First-principles data

* orthorhombic Ta3Mo13 (space group Amm2), Nb at the Ta position (site 1 of 2), 1 in 6: DFT-r2SCAN N(E) within ~0.4 eV of EF 0.493 states/eV per atom
* monoclinic Sn3PtS8 (space group P2/m): r2SCAN+D3(BJ) mean atomic volume 22.0 A^3/atom